Simulation summary

| Formula | Space group | System | Method | Heat of formation [eV/atom] | experiment |
|---|---|---|---|---|---|
| monoclinic ordered NaGa0.5Al0.5O2 | P2/m | - | r2SCAN | -2.41 | - |
| orthorhombic samarium hafnium nitride Sm2HfN3 | Fddd | - | r2SCAN | -1.83 | - |
| Li2MnSnO4 | P4122 | - | r²SCAN+U | -2.07 | - |
| orthorhombic potassium aluminum protactinium nitride KAlPaN3 | Cmcm | - | r2SCAN | -1.29 | - |
| hexagonal Ti5C4Bi | P63/mmc | - | r2SCAN | -0.81 | - |
| trigonal Nb6Si2O11 | P-3m1 | - | r2SCAN | -2.56 | - |
| triclinic Y5Pd14 intermetallic | P-1 | - | r2SCAN | -0.85 | - |
| Na3YIn2S6 | C2/m | - | r2SCAN | -1.43 | - |
| tetragonal cesium scandium nitride CsSc16N16 | I4/mmm | - | r2SCAN | -2.04 | - |
| rhombohedral hafnium mercury nitride Hf3Hg2N2 | R-3m | - | r²SCANh | -1.09 | - |
| tetragonal EuPb2Bi intermetallic | P4/mmm | - | r²SCAN+rVV10 | -0.53 | - |
| rhombohedral Ba2SnB6S12 | R-3 | - | r2SCAN | -0.93 | - |
| cubic lutetium yttrium oxide Lu3YO6 | Ia-3 | - | r2SCAN | -3.86 | - |
| Cs2Cu2TiGeO6 | P21/m | - | r²SCAN+rVV10 | -1.93 | - |
| orthorhombic ScZr2O4N | Cmcm | - | r2SCAN | -3.34 | - |
| rhombohedral Ir3Cu2Ga7 intermetallic | R3m | spin polarisation off | r2SCAN | -0.35 | - |
| tetragonal yttrium indium arsenide Y3InAs3 | P4/nmm | - | r2SCAN | -1.51 | - |
| triclinic Bi3Sb3F22 | P1 | - | HSE06 | -2.42 | - |
| orthorhombic lithium calcium tin oxide Li2Ca9Sn3O4 | Cmmm | - | r²SCAN+rVV10 | -1.82 | - |
| tetragonal lithium copper sulfide Li3CuS2 | P42/mcm | - | HSE06 | -1.17 | - |
| GdInGe30Te24Se8 | Cm | - | r²SCAN+rVV10 | -0.13 | - |
| KCuO2 | Cmcm | - | r²SCAN+U | -1.14 | - |
| Hf26O49Se3 | P1 | - | r2SCAN | -3.63 | - |
| orthorhombic BaAl4 intermetallic | Cmcm | - | r2SCAN | -0.24 | BaAl4 (I4/mmm): formation enthalpy -28 kcal/mol (298 K) |
| argyrodite Ag7PSe6 | - | - | r2SCAN | -0.17 | - |
| Zr6ZnN | P-1 | - | r2SCAN | -0.52 | - |
| orthorhombic ordered In0.5Al0.5Cl2 | Pnma | - | r2SCAN | -1.57 | - |
| Hf7IO16 | P1 | no spin | r2SCAN | -3.25 | - |
| D022 TaNi3 | - | - | r2SCAN | -0.34 | - |
| orthorhombic strontium ruthenium oxide Sr2RuO5 | Pnma | - | r2SCAN | -2.16 | - |
| Ti8Fe8Co15 | F-43m | - | r2SCAN | -0.26 | - |
| Hf3Nb4C5 | P-1 | - | r2SCAN | -0.78 | - |